- InNi$_2$Np$_2$ (P4/mbm), Sn$_\text{In}$, 1 out of 6: HSE (remark: not the ground state; doubtful: it includes the strain energy of another functional's geometry) substitution energy -0.94 eV
- Au6Cu5In, (001) film, about 13 Å thick ({110} on the underlying cubic axes), with Ag for the outermost Au: HSE work function 4.53 eV
- W$_3$NbTa$_2$(010) slab (Cmmm), 13.6 Å thick: HSE12 density of states within about 0.2 eV of the Fermi level 0.630 states/eV per atom
- InAu$_6$ (P4/mmm), Cd$_\text{In}$, 1 out of 4: HSE (remark: doubtful: the k-mesh, or the interpolation on it, may be too coarse) density of states within about 0.4 eV of the Fermi level 0.259 states/eV per atom
- Pt$_2$Co(001) slab (Cmcm), 3.8 Å thick: PBEsol+DMFT largest lasting moment of a d shell in the paramagnet 1.778 μB, largest instantaneous moment of a d shell 1.983 μB, mass enhancement of the quasiparticles 4.638
- TiSi$_4$C$_5$ (Imm2), neutral V$_\text{C}$ (next to 2 Si and 2 Ti), 50-site supercell: HSE calculated widest gap near the Fermi level 1.219 eV, calculated gap between filled and empty levels 1.219 eV
- TaRuGe (P-6m2), (11-20) surface, 8.5 Å film: GAM density of states within about 0.2 eV of the Fermi level 1.033 states/eV per atom
- CuSbS (Pnma), Bi$_\text{Sb}$, 1 out of 8: r²SCAN lattice constant a 12.00 Å, lattice constant b 4.008 Å, lattice constant c 5.655 Å, mean distance from the doped site to its 4 nearest neighbours 2.836 Å, change in volume per atom 0.777 %